{"compound": "orthorhombic magnesium germanium nitride", "method": "PET-OMAD-S+D3(BJ) (machine-learned potential)", "E_form [eV/atom]": -0.80}
{"compound": "SSeTe2W2", "space_group": "Pm", "method": "r2SCAN+rVV10", "E_form [eV/atom]": -0.38}
{"compound": "CaCu4In", "space_group": "F-43m", "method": "MACE-MPA-0 (machine-learned potential)", "E_form [eV/atom]": -0.18}
{"compound": "Ga2LaNiRh", "space_group": "I-4m2", "method": "rSCAN", "E_form [eV/atom]": -0.71}
{"compound": "GaNi2Ta", "space_group": "P4/mmm", "method": "MS0", "remark": "doubtful: it includes the strain energy of another functional's geometry", "E_form [eV/atom]": -0.32}
{"compound": "RuGaGe", "space_group": "F-43m", "method": "SCAN", "E_form [eV/atom]": -0.16}
{"compound": "RbRhTe2", "space_group": "R3m", "method": "SCAN", "E_form [eV/atom]": -0.72}
{"compound": "RbSeTl", "space_group": "R3m", "method": "DFT (LDA)", "remark": "doubtful: it includes the strain energy of another functional's geometry", "E_form [eV/atom]": -0.68}
{"compound": "InMg3Pd3", "space_group": "R-3m", "method": "PET-OMat-S (machine-learned potential)", "E_form [eV/atom]": -0.60}
{"compound": "Na2GeBr4", "space_group": "Cmmm", "method": "MS2", "remark": "doubtful: it includes the strain energy of another functional's geometry", "E_form [eV/atom]": -1.26}
{"compound": "Li2MnSe4Sn", "space_group": "I-4", "method": "BLYP", "remark": "doubtful: it includes the strain energy of another functional's geometry", "E_form [eV/atom]": -0.83}
{"compound": "Ag2AlBaSn", "space_group": "Imm2", "method": "DFT (PBEsol)", "E_form [eV/atom]": -0.33}